Computed values

With PBEsol, we obtain for tetragonal NaBaBi (#129) a lowest optical phonon at the zone centre (negative if imaginary) of 42.68 cm⁻¹, a mean lattice thermal conductivity at 300 K of 2.246 W/(m K), a lattice thermal conductivity across the c axis at 300 K of 2.516 W/(m K), a lattice thermal conductivity along the c axis at 300 K of 1.707 W/(m K) and a mean lattice thermal conductivity at 300 K with a single isotope of each element of 2.249 W/(m K).
With WC, we obtain for MnHgCl2 (C2/m) a largest spin moment on one atom of 4.269 μB.
Calculations on monoclinic Bi2ScO4F (#12) with r2SCAN+D3(BJ)-ATM yield a lowest optical phonon at the zone centre (negative if imaginary) of 62.11 cm⁻¹, a mean electronic relative permittivity of 5.499 and a long-wavelength refractive index (mean over directions) of 2.345.
With rVV10, we obtain for triclinic KVOBr3Cl (#1) a volume of 25 Å³ per atom.
With LDA, we obtain for cubic NaCaP (#216) a Poisson's ratio (Hill average) of 0.252, a longitudinal speed of sound in a polycrystal of 5.994 km/s, a transverse speed of sound in a polycrystal of 3.451 km/s and an elastic Debye temperature of 393.6 K.
Calculations on orthorhombic La2Br4ICl (#38) (+3.6% [010]/[100] shear strain) with HSE06 yield a calculated band gap of 3.4 eV.
With HSE06, we obtain for orthorhombic MnPd3O6 (#65) (remark: doubtful) a calculated band gap of 0.7 eV.
Calculations on tetragonal MgZnSe2 (#115) (6 GPa) with HSE06 yield a calculated smallest direct gap of 3.273 eV.